Compound; Case; Method; Remark; ΔG‡ of TS4 (H transfer) measured from the separated reactants at 25 °C [kJ mol⁻¹]; Gibbs free energy change from the separated reactants to the product complex at 25 °C [kJ mol⁻¹]
HF₂⁻ attack on a Si(GeH₃)F₂-GeH₃ cluster representing SiGe with Si–Ge bond rupture in aqueous medium; 3 additional explicit water molecules, 1 M etchant, associative mechanism; ωB97M-V/SMD//B3LYP-D4; this method missed its lab check; 2.6; -125.8